Simulation summary

According to PBEsol, MgZn₂Se₃ in P6₃mc, No. 186 has a static relative permittivity of 9.2. At the PBEsol level, ZnAl2S4 in P-42m (on the lattice of ZnAl2Se4) shows a calculated minimum direct energy gap of 2.188 eV. At the MS0 level, LiCuAl₂Te₄ in I4̄, No. 82 shows an average volume per atom of 28.3 Å3/atom. According to GAM, Be2CdZnSe4 in P3m1 (remark: without LO-TO splitting) has a highest optical phonon frequency at Γ of 502 1/cm.